La-Mn-Ga compound LaMnGa (P4/nmm, no. 129) / r2SCAN / formation energy: -0.5 eV/atom
tungsten(III) chloride (Pm-3m, no. 221) / r2SCAN+rVV10 / formation energy: -0.7 eV/atom
LuGeSe3 (R-3) / r2SCAN+rVV10 / formation energy: -1.2 eV/atom
sodium cobalt oxide Na2CoO3 (Cm, no. 8) / r2SCAN / formation energy: -1.4 eV/atom